First-principles data

When MnIn(BF₄)₂ (P3̄m1) is calculated with r2SCAN+U, the average Bader volume of Mn is 12.7 Å³, the average Bader volume of In is 36.6 Å³, the average Bader volume of B is 1.0 Å³ and the average Bader volume of F is 15.5 Å³.
When Ca₂CoPdO₅ (Cmc2₁) is calculated with r2SCAN+U, the E_above_hull is 76 meV/atom and the ρ is 5.18 g/cm^3.
We ran r2SCAN on Nb2VW3Mo6 (Immm) and found that its Mo 4d orbital occupancy per atom is 5.2 and its occupied Mo 4d band center relative to the Fermi level is -2.64 eV.
When CsGdSeS (P6₃mc) is calculated with r2SCAN+rVV10, the average Bader charge of Cs is 0.77 e, the average Bader charge of Gd is 1.91 e, the average Bader charge of Se is -1.31 e and the average Bader charge of S is -1.37 e.
We ran r2SCAN on V₄GaPN₂ (P6̄m2) and found that its V_zz at the N nucleus is 0.43 ×10²¹ V/m², its electric field gradient asymmetry η at the nitrogen nucleus is 0.04, its abs(C_Q) for N is 0.214 MHz and its highest N NQR frequency is 0.162 MHz.
When CuAu2F8 (P21/c) is calculated with r2SCAN, the hole effective density of states (Nv) at room temperature is 5.1e+20 per cm³, the separation of the two highest valence bands in the VBM spin channel is 0.00 eV and the splitting between the highest spin-up and highest spin-down valence states is 0.62 eV.
We ran r2SCAN on CsCuCdF₆ (Imma) and found that its effective mass of holes in the b direction is 1.3 m0, its c-axis hole mass m_h,c is 2.8 m0 and its hole eff. mass (a direction) is 5.2 m0.
When CeSnAsN (R-3m) is calculated with HSE06, the calculated band gap is 0.64 eV.
When NaLi2TlF6 (R3) is calculated with r2SCAN, the E_above_hull is 29 meV/atom, the energy of cohesion is 3.82 eV per atom, the ρ is 5.04 g/cm^3 and the energy of formation including the spin-orbit interaction is -2.653 eV per atom.
When RhPdPtSb (P4/nmm) is calculated with r2SCAN, the ħω_p is 4.39 eV, the Fermi velocity v_F (rms) is 5.54 ×10⁵ m/s, the figure of merit ρ_0λ is 15.3 ×10⁻¹⁶ Ω m², the lowest free-carrier plasma energy is 3.90 eV, the largest intraband plasma frequency is 5.23 eV and the product of resistivity and electron mean free path along the most favourable axis is 10.6 ×10⁻¹⁶ Ω m².
When Sr2Mg(BO3)2 (C2/m) is calculated with r2SCAN, the electron density-of-states effective mass is 0.70 m0, the N_c at room temperature is 1.5e+19 per cm³, the energy separation to the next conduction band is 0.35 eV, the hole mass is 1.9 m0, the valence band DOS mass is 3.8 m0 and the hole effective density of states (Nv) at room temperature is 1.8e+20 per cm³.
When LaMgPd₄Al₂ (R3̄m) is calculated with r2SCAN, the average Bader charge of La is 1.56 e, the average Bader charge of Mg is 1.61 e, the average Bader charge of Pd is -1.56 e and the average Bader charge of Al is 1.54 e.